We ran r2SCAN on Sr2Cu3InGe4 (P-4m2) and found that its CIELAB lightness L* is 73, its color coordinate a* is 1, its b* (CIELAB color) is -2 and its CIELAB chroma is 2.
When PaHSeI (R3m) is calculated with r2SCAN+rVV10, the CIELAB lightness L* is 57, the color coordinate a* is 0.00, the b* (CIELAB color) is -8 and the CIELAB chroma is 8.